r2SCAN meta-GGA predicts that c-BAs has a mean electron mass of 0.29 electron masses.
rev-vdW-DF2 predicts that Sc2Si4O11 (P-1, triclinic) (+0.8% uniaxial strain along [100]) has a mean electron mass of 1.22 electron masses.
HSE06 hybrid DFT gives NaMg2AlSeS3 (Cm, monoclinic) (-2% biaxial strain in the (010) plane) a mean electron mass of 0.26 electron masses.
SG4 predicts that beta-TeO3 (-2.4% uniaxial strain along [0001]) has a mean electron mass of 0.53 electron masses.
vdW-DF3-opt2 gives C3H20N4O10 (Fmm2, orthorhombic) (at 2 GPa) a mean electron mass of 0.67 electron masses.
r2SCAN meta-GGA gives CaZn2O3 (I-4m2, tetragonal) a mean electron mass of 0.29 electron masses.
DFT (PBEsol) gives MgCdZn4Se6 (P3m1, trigonal) a mean electron mass of 0.09 electron masses.
r2SCAN meta-GGA gives a sheet of WMoO6 a mean electron mass of 0.53 electron masses.
TASK gives Cd4SSe3 (Pmm2, orthorhombic) a mean electron mass of 0.16 electron masses.
r²SCAN+D3(BJ) gives C17H15NO4 (P1) (+2% biaxial strain in the (001) plane) a mean electron mass of 4.12 electron masses.
vdW-DF3-opt1 predicts that Bi2ScS4Cl (C2/m, monoclinic) has a mean electron mass of 0.24 electron masses.
mTASK gives C4H10Se (P21, monoclinic) a mean electron mass of 1.88 electron masses.